We ran PET-OMat-S (machine-learned potential) on Al3AsSb2 in Imm2 (+2.4% biaxial strain in the (001) plane) (remark: without LO-TO splitting) and found that its highest phonon wavenumber at q = 0 (without LO–TO splitting) is 322 cm-1.